pristine W(110), reaction HfCp(NMe2)3 → C11H22HfN3* + H* (by C-H scission; HfCp(NMe2)3 = (cyclopentadienyl)tris(dimethylamido)hafnium) at a full inhibitor layer of pyrrole (bound by pyrrole → C4H4N* + ½ H2; 4.7 per nm²), 1.48 nm² supercell, gas pressure 10 Pa
functional: transition-state theory on r2SCAN+rVV10
remark: not checked against measurements; with estimated vibrations
log10 A (s⁻¹), reaction from the adsorbed state, 250 °C: 8.2
log10(k/s⁻¹) from the adsorbed state at 250 °C: -8.6

methylated amorphous SiO₂ as a model for SiOCH, with 2.8 Si–CH₃ nm⁻² and 1.4 OH nm⁻², reaction Ru(chd)(CO)3 → Ru(chd)(CO)2* + CO (Ru(chd)(CO)3 = tricarbonyl(1,3-cyclohexadiene)ruthenium) at a full inhibitor layer of bis(dimethylamino)dimethylsilane (bound by SiMe2(NMe2)2 + H* → SiC4H12N* + C2H7N; 0.7 per nm²), 1.45 nm² supercell, gas pressure 10 Pa
functional: transition-state theory on r2SCAN+rVV10
remark: not checked against measurements; a spectator ligand has slipped on or left its metal; from a constrained structure, not a true saddle; one patch of a glass that a learned potential made; the constraint may raise the top; the slab may have a lower form; the true top may be higher; with estimated vibrations
log10 A (s⁻¹), reaction from the adsorbed state, 250 °C: 12.7
log10(k/s⁻¹) from the adsorbed state at 250 °C: -9.9

pristine Ru(0001), reaction Ru(tmm)(CO)3 → Ru(tmm)(CO)2* + CO* (Ru(tmm)(CO)3 = tricarbonyl(trimethylenemethane)ruthenium) at a full inhibitor layer of methanethiol (bound by MeSH → CH3S* + ½ H2; 6.3 per nm²), less one molecule per cell,, 1.57 nm² supercell, gas pressure 10 Pa
functional: transition-state theory on r2SCAN+rVV10
remark: not checked against measurements; from a constrained structure, not a true saddle; the inhibitors move aside, over an unknown barrier; the top may be a constrained point on the way into the layer; with estimated vibrations
log10 A (s⁻¹), reaction from the adsorbed state, 250 °C: 12.1
log10(k/s⁻¹) from the adsorbed state at 250 °C: 0.9